DFT results

Compound & Space group & Case & Method & Remark & Result \\
\hline
Al2Sc & Fd-3m, No. 227 & free-standing (111) slab, 2.4 nm thick,, 21 atomic layers, both faces Al-terminated and cut 1.64 Å above the next Sc layer & PBEsol on rescaled r2SCAN geometries & this method missed its lab check on elements' work functions & Φ 4.37 eV \\
V2AlC (vanadium aluminium carbide) & P63/mmc, No. 194 & Ir hopping between interstitial positions & r²SCAN & - & magnetic moment of Ir in the lowest-energy state 0 μB; relaxation volume in the lowest-energy state 17.8 Å³; nearest iridium-aluminum separation in the lowest-energy state 2.25 Å; nearest iridium-vanadium separation in the lowest-energy state 2.48 Å \\
monoclinic ZrO2 & P21/c & Hf on Zr's site next to La on Zr's site, charge 0, spin 1/2, about C1 symmetry, nucleus: Zr with 7 O at 2.01 to 2.35 Å, 2.12 Å from the atom with the most spin & DD-PBE0 on HSE06 geometries & a lower, rearranged state exists; the isotropic part lacks core polarization & axial hyperfine parameter b of ⁹¹Zr (defined by A∥ = a + 2b) -0.98 MHz \\
zinc-blende GaAs & F-43m & Te on As's site next to a vacancy of Ga, charge -2 & r²SCAN & such values missed their lab check; one k-point can split like atoms by about 0.3 eV & initial-state As 3d core-level shift (CLS) in binding energy vs. pristine bulk, mean over 3 atoms 2.8 Å from the defect centre -1.12 eV \\